Rh3Pt [I4/mmm] by DFT (r2SCAN) => formation enthalpy 0.0 eV per atom